Calculated properties

ZrTiTe3 (space group P2_1/m), (010) surface plane, t_film = 7.6 Å by DFT (r2SCAN) => electron affinity (EA) 4.58 eV
Al2Se3 (aluminum selenide) (space group P3m1), freestanding sheet, 2 layers thick by r2SCAN+D3(BJ) (remark: doubtful: the smearing may have much effect on the result) => electron affinity (EA) 6.80 eV
BaYAgSe3 (space group Cmcm), (110) surface, 12.1 Å film by DFT (LDA) => electron affinity (EA) 3.30 eV
InSbSeTe2, neutral Te vacancy (V_Te) (next to 3 In) in a sheet, 35-atom supercell by DFT-PBEsol (remark: doubtful) => electron affinity (EA) 4.54 eV
BeCN2 (space group I-42d), (110) surface plane, t_film = 13.6 Å by HSEsol => electron affinity (EA) 1.76 eV
Rb2TeO2F4 (space group I4/m), (101) surface, 5.1 Å film by r2SCAN+D4 => electron affinity (EA) 2.22 eV
Sc3BiS6 (space group P21/m), (010) surface, 7.5 Å film by hybrid DFT (HSE06) => electron affinity (EA) 3.85 eV
RbK2SnSb3 (space group Cm), (010) surface, 8.6 Å film by hybrid DFT (HSE06) => electron affinity (EA) 3.28 eV
MgPb2S2Se (space group P3m1), (11-20) surface, 4.1 Å film by WC => electron affinity (EA) 2.94 eV
CsVMo2O8, slab model of the (10-10) surface, approx. thickness 15 Å, Cr instead of the outermost Mo by hybrid DFT (HSE06) (remark: doubtful) => electron affinity (EA) 4.75 eV
Sc3MoN4 (space group P2/c), (110) surface plane, t_film = 7.9 Å by DFT-PBEsol => electron affinity (EA) 2.43 eV
ordered ScSbSe1.5Te1.5 (space group Cm), freestanding sheet, number of layers: 1 by rVV10 (remark: doubtful) => electron affinity (EA) 4.31 eV
ordered Cs0.5K0.5CdP (space group P-3m1), (11-20) surface plane, t_film = 6.6 Å by HLE17 => electron affinity (EA) 3.31 eV
SrZrO3 (space group C2/c), (010) surface, 10.0 Å film by optB88-vdW => electron affinity (EA) 1.33 eV
MgY2GeO6 (space group R-3), (11-20) surface plane, t_film = 10.8 Å by HISS => electron affinity (EA) 2.02 eV
AcGaF6 (space group R-3m), (11-20) surface plane, t_film = 3.6 Å by HISS => electron affinity (EA) 2.28 eV
ordered Hg0.2Zn0.8Se0.2Te0.8 (space group Cm), (010) surface plane, t_film = 8.6 Å by PBEsol+D3(BJ) => electron affinity (EA) 3.77 eV
In2HfO5 (space group Cmcm), (001) surface plane, t_film = 16.1 Å by DFT (r2SCAN) => electron affinity (EA) 3.63 eV
Sb6S4Te5 (space group C2/m), sheet, 1 layer by DFT (LDA) => electron affinity (EA) 4.78 eV
BaSnO3 (barium stannate) (space group R-3), (11-20) surface plane, t_film = 11.4 Å by AM05 => electron affinity (EA) 2.46 eV [expt.: BaSnO3 (Pm-3m): electron affinity = 3.91 eV]
Rb2AgRhCl6, slab model of the (10-10) surface, roughly 12 angstroms thick, using the ordered phase's crystallographic axes, outermost rubidium atoms replaced by potassium by DFT (r2SCAN) => electron affinity (EA) 3.59 eV
BiSb3S3Te3 (space group Pm), freestanding sheet, 2 layers thick by HISS+SOC (remark: doubtful) => electron affinity (EA) 4.56 eV
NiGeO3 (space group R-3), (0001) surface, 4.5 Å film by HISS => electron affinity (EA) 1.80 eV
ScSe2 (space group P-1), freestanding sheet, 2 layers thick by HSE06+D3 => electron affinity (EA) 4.35 eV
BaScCuTe3 (space group P2_1/m), (001) surface plane, t_film = 9.2 Å by hybrid DFT (HSE06) => electron affinity (EA) 3.63 eV
BaAgP (space group P6_3/mmc), (11-20) surface plane, t_film = 11.1 Å by DFT (LDA) => electron affinity (EA) 3.54 eV
BaIrAlO6 (space group P312), (11-20) surface plane, t_film = 5.1 Å by TM => electron affinity (EA) 4.88 eV
VTe2 (vanadium ditelluride) (space group R3m), freestanding sheet, number of layers: 1 by r2SCAN+D3(BJ)+SOC => electron affinity (EA) 4.90 eV
CaPb2Br6, neutral Br vacancy (V_Br) (next to 1 Ca and 2 Pb) in a sheet, 27-atom supercell by WC (remark: doubtful) => electron affinity (EA) 4.41 eV
TlTaF6 (space group R-3m), (11-20) surface, 7.8 Å film by DFT (r2SCAN) => electron affinity (EA) 3.41 eV
Pb3SnS4 (space group R-3m), (10-10) surface plane, t_film = 6.0 Å by DFT (LDA) => electron affinity (EA) 4.50 eV
UN2 (space group Fm-3m), (111) surface, 12.1 Å film by DFT (r2SCAN) => electron affinity (EA) 4.67 eV